{"compound": "zinc-blende Si0.5Ge0.5", "method": "PBEsol", "remark": "doubtful", "energy relative to the Pmma ordering [meV atom⁻¹]": 9.234}